Calculated properties

## LaNiO3 [R-3c]
SOGGA results
average DOS within approximately ±0.4 eV of the Fermi level: 0.398 states/eV per atom
spin polarisation near the Fermi level: -10.86 %
largest local spin magnetic moment μ_spin: 0.188 Bohr magnetons

## InPt3La2Si4 [No. 21]
PBEsol results
average DOS within approximately ±0.4 eV of the Fermi level: 0.315 states/eV per atom

## In3GaAl4Sb3As5 [Pm]
MACE-MPA-0 (machine-learned potential) results
longitudinal sound velocity v_l (polycrystalline): 4.306 km s⁻¹
S-wave velocity of the polycrystalline material: 2.299 km s⁻¹
θ_D^el: 252.0 K

## KGaPo2 [I4/mcm], (101) surface, 5.5 Å film
r2SCAN results
EA: 2.76 eV

## Zn3Cu2AuHf3 [No. 189]
HSE06 results
computed energy gap: 0.00 eV

## (100)-oriented Zn3BeTe4 surface [No. 121], 6.0 Å film
HSE06 results
E_vac − E_VBM: 5.70 eV

## SnHgCu2S2Te2 [No. 5], neutral Cu self-interstitial, 32-atom cell
PBEsol results
average DOS within approximately ±0.4 eV of the Fermi level: 0.186 states/eV per atom

## Nb3Mo13 [Pm-3m], neutral Nb vacancy, 32-atom cell
r2SCAN results
average DOS within approximately ±0.4 eV of the Fermi level: 0.624 states/eV per atom